Simulation summary

1. tetragonal ordered GeSe$_{0.5}$Te$_{0.5}$ in P4/mmm, No. 123, at 1.5 GPa: GGA-PBEsol lowest optical phonon at the zone centre (negative if imaginary) -92.41 cm⁻¹
2. tetragonal ZnO in P4/nmm, No. 129: PBE+D3(BJ) lowest optical phonon at the zone centre (negative if imaginary) -199.6 cm⁻¹
3. rhombohedral ordered Mg$_{0.5}$Zn$_{0.5}$O in R$\bar{3}$m, No. 166, -1.6% uniaxial strain along [1-100]: GGA-PBEsol lowest optical phonon at the zone centre (negative if imaginary) 156.7 cm⁻¹, mean electronic relative permittivity 4.012, long-wavelength refractive index (mean over directions) 2.003
4. cubic KSrNbTaO$_6$ in F$\bar{4}$3m, No. 216: MACE-MPA-0 (machine-learned potential) lowest optical phonon at the zone centre (negative if imaginary) 48.32 cm⁻¹
5. tetragonal ordered Hf$_{0.5}$Ti$_{0.5}$N in P4/mmm, No. 123: SevenNet-0 (machine-learned potential) lowest optical phonon at the zone centre (negative if imaginary) 113.0 cm⁻¹
6. ZB InAs, +2.25% shear strain between [001] and [110]: PBE+D3(BJ) lowest optical phonon at the zone centre (negative if imaginary) 210.0 cm⁻¹
7. tetragonal CoZrP$_2$ in P4/nmm, No. 129, +1% uniaxial strain along [001]: MACE-MPA-0 (machine-learned potential) lowest optical phonon at the zone centre (negative if imaginary) 89.50 cm⁻¹
8. tetragonal InSe in I4/mcm, No. 140: DFT-LDA lowest optical phonon at the zone centre (negative if imaginary) -45.53 cm⁻¹
9. cubic CsRbYTlCl$_6$ in F$\bar{4}$3m, No. 216: rev-vdW-DF2 lowest optical phonon at the zone centre (negative if imaginary) -57.15 cm⁻¹
10. cubic CsLiTa$_2$O$_6$ in Fm$\bar{3}$m, No. 225: GGA-PBEsol lowest optical phonon at the zone centre (negative if imaginary) -210.2 cm⁻¹, mean electronic relative permittivity 5.865
11. cubic ZrMg$_3$ in Pm$\bar{3}$m, No. 221, on the lattice of ZrCd3: PET-OMat-S (machine-learned potential) lowest optical phonon at the zone centre (negative if imaginary) 195.1 cm⁻¹
12. rhombohedral Ta$_2$CS in R$\bar{3}$m, No. 166, -2.4% biaxial strain in the (10-10) plane: GGA-PBEsol lowest optical phonon at the zone centre (negative if imaginary) 159.6 cm⁻¹